Calculated properties

When an O atom (bonded to 3 In and 1 Ga; 2.45 Å from the defect) at an O vacancy (charge +2; the missing O was bonded to 2 In and 2 Ga; nearest metals Ga at 2.0 Å, Ga at 2.1 Å, In at 2.6 Å, In at 2.7 Å and In at 3.6 Å) in amorphous In-Ga oxide (In:Ga = 3:1) is calculated with r2SCAN (remark: such values missed their lab check; a learned potential made the glass), the quadrupole coupling C_Q of ¹⁷O is 2.89 MHz and the field-gradient asymmetry η is 0.73.

We ran harmonic transition-state theory on optB88-vdW//rev-vdW-DF2 on the elementary step MoO2I2* → MoO2I* + I* on CO-covered Mo(321) with 7.2 preadsorbed CO per nm² (1.11 nm² cell) (remark: the same calculation in rev-vdW-DF2 missed its lab check on clean surfaces' barriers; the saddle has no imaginary mode on a rigid slab; the surface itself rearranges; the layer rearranges into a higher form than its reference, and a lower one may exist; may be too fast, as any rise to the separated fragments isn't counted) and found that its log10 of the reaction probability per collision from the gas (300 °C, if the layer doesn't block it) is 0.0.

When a bilayer of H-WSeTe (Se-W-Te from the bottom) on H-WSeTe (Te-W-Se from the bottom) in AbA BcB stacking (sites lettered from the bottom, anions in capitals) is calculated with optB86b-vdW (remark: not checked against measurements), the electrostatic potential step (vacuum above minus below) is -69.8 mV, the interlayer shear mode of rigid layers is 14.5 cm-1, the interlayer breathing mode of rigid layers is 24.5 cm-1, the splitting of the top two valence bands at K is 74 meV and the mean electrostatic potential at the upper layer's atoms minus the lower's is -68.7 mV.

When a rearranged form of bare β-Si3N4(0001), after adsorbing 5.3 Cl per nm² (1.50 nm² cell) is calculated with r2SCAN+rVV10 (remark: a rebuilt layer, which a real surface needn't reach), the number of broken back bonds in the cell is 13.

When an O atom (neighbours Ga at 1.82 Å (which has 3 O), Ga at 1.91 Å (4 O), Zn at 1.96 Å (4 O); 2.69 Å from the defect) at an O vacancy with one H 2.2 Å away (charge -1; as H on metal; the missing O was bonded to 3 Ga; the metals nearest to the vacant site are Ga at 1.6 Å, Ga at 1.6 Å, Ga at 2.5 Å, Ga at 3.2 Å and Ga at 3.3 Å) in amorphous In-Ga-Zn oxide (In:Ga:Zn = 1:3:2) is calculated with HSE06 ΔSCF on r2SCAN geometries (remark: not checked against measurements; a learned potential made the glass; metals trap two of the electrons, and in HSE06 such forms are almost never as stable as charge +1; without the cell's charged background, about 0.2 eV higher per unit of positive charge), the core-level O 1s binding-energy shift (relative to its element's mean in the defect-free film) is -0.56 eV.

When a Sb dopant on a N site in wurtzite AlN (charge -1, spin 1/2, about Cs symmetry, nucleus: Al with 4 N at 1.86 to 1.90 Å, 4.92 Å from the atom with the most spin, mean of 2 alike) is calculated with HSE06 (remark: the isotropic part lacks core polarization), the principal ²⁷Al hyperfine value (smallest in size) is 39.5 MHz, the principal ²⁷Al hyperfine value (middle in size) is 39.6 MHz and the principal ²⁷Al hyperfine value (largest in size) is 44.2 MHz.

When iron atom replacing tellurium in a free-standing 2H-MoTe2 monolayer is calculated with rev-vdW-DF2 (remark: such values missed their lab check), the transition level above valence band (+1/0) is 0.30 eV, the transition level below conduction band (+1/0) is 0.80 eV, the transition level relative to the vacuum level (+1/0) is -4.78 eV, the transition level above valence band (0/-1) is 1.00 eV, the transition level below conduction band (0/-1) is 0.11 eV and the transition level relative to the vacuum level (0/-1) is -4.08 eV.

We ran r2SCAN+rVV10 on a single Al atom adsorbed on Si(111) with a monolayer of F (one atop each top-layer Si atom) (remark: an idealized termination) and found that its distance to the nearest F atom (at the easiest hop's saddle) is 1.92 Å, its height above the clean surface's outermost atom (at the easiest hop's saddle) is 1.33 Å and its magnitude of its Hirshfeld spin moment (at the easiest hop's saddle) is 0.00 μB.

When the gas-phase abstraction Ti(N(CH3)2)2Cl2 + SiCl3 → Ti(N(CH3)2)2Cl + SiCl4 is calculated with transition-state theory with Eckart tunneling on ωB97M-V//ωB97X-D3(BJ) (remark: not checked against measurements; overstated, as the saddle lies below the reactants), the log10 of the reaction probability per collision (100 °C, high-pressure limit) is -5.8, the log10 of the reaction probability per collision (200 °C, high-pressure limit) is -6.1, the log10 of the reaction probability per collision (300 °C, high-pressure limit) is -6.3 and the log10 of the reaction probability per collision (400 °C, high-pressure limit) is -6.4.

We ran HSE06 on extra O atom at an interstitial site near the amorphous Al2O3/amorphous SiO2 interface (3.4 Å into the amorphous Al2O3 from interface 1, bonded to 1 O + 1 Si at charge +1, bonded to 2 Si at charge -2) (remark: one site in one model; the defect moves or rebonds away from this site; its depth differs with its charge; this method missed its lab check) and found that its transition level above valence band of amorphous Al2O3 (+1/0) is 0.84 eV, its transition level below conduction band of amorphous Al2O3 (+1/0) is 4.60 eV, its transition level above valence band of amorphous SiO2 (+1/0) is 1.36 eV and its transition level below conduction band of amorphous SiO2 (+1/0) is 6.11 eV.

When the reaction Al(C2H5)3* → Al(C2H5)2* + C2H5* on Al-terminated θ-CuAl2(001) precovered with 2.2 Me-amd per nm² (1.83 nm² cell, Me-amd: N,N'-dimethylacetamidinate) is calculated with rev-vdW-DF2 (remark: this method missed its lab check on clean surfaces' barriers; the layer has a lower arrangement that the search missed; the barrier may be too high, as the path starts above the reactants' lowest state; the saddle has no imaginary mode on a rigid slab; the layer rearranges into a higher form than its reference, and a lower one may exist; the clean surface's cell may differ in width), the energy of the transition state less that on the clean surface, both relative to the gas is 0.43 eV.

We ran r2SCAN on an O atom (bonded to 3 In and 1 Ga; 2.48 Å from the defect) at interstitial H (charge +1; as a hydroxyl; nearest metals In at 2.6 Å, In at 2.6 Å, In at 2.8 Å, Ga at 2.8 Å and Ga at 3.0 Å) in amorphous In-Ga oxide (In:Ga = 2:1) (remark: such values missed their lab check; a learned potential made the glass) and found that its quadrupole coupling C_Q of ¹⁷O is -2.24 MHz and its field-gradient asymmetry η is 0.04.

We ran r2SCAN+rVV10 on the removal of one surface atom as H2O(g) on 1.9 HCl/nm² adsorbed on hydroxylated monoclinic ZrO2(001) with an initial bridging-OH coverage of 7.5 nm⁻² (1.07 nm² cell) (remark: not checked against measurements; an upper bound) and found that its removal energy (at the easiest site found, with any ligands taken from the surface) is 1.84 eV.

When the reaction Si-O + H2 → Si-H + H-O of one molecule with one Si-O bond in x = 1.5 composition of a-SiOₓ modeled by Si44O66 (at one 1.62 Å bond picked as typical, with the attacked Si bonded to 3 O and 1 Si, and the leaving O to 2 Si at an angle of 148° to the bond, at the transition state) is calculated with r2SCAN+rVV10 (remark: the glass is a bond-switching model), the Bader charge of the attacked Si is 2.50 e, the Bader charge of the leaving O is -1.52 e, the Bader charge of the molecule's attacking H is -0.54 e and the Bader charge of the transferred H is 0.47 e.

When In_6/SiO2(101) (α-cristobalite, 2.4 OSiMe3 nm⁻², 2.4 OH nm⁻²) (lowest heaped or upright form) is calculated with r2SCAN+rVV10 (remark: may include a change of the surface itself), the shortest In-In distance within the cluster is 2.86 Å, the shortest distance to a surface H atom is 2.73 Å, the net Bader charge on the cluster is 0.19 e, the net Hirshfeld spin moment on the cluster is 0.0 μB and the adhesion energy against the free cluster frozen in this shape (positive if bound) is 0.67 eV.

When gaseous W(CF3)F5 (name: pentafluoro(trifluoromethyl)tungsten) is calculated with binary-encounter-Bethe (BEB) theory on G0W0 levels//ωB97X-D3(BJ) (remark: not checked against measurements), the peak total electron-impact ionization cross section is 14.6 Å² and the electron energy at the peak of the ionization cross section is 118 eV.